First-principles data

Crystal; Symmetry; Functional; Formation energy from the elements [eV/atom]
La2Si3O9; P-1; r²SCAN0; -3.3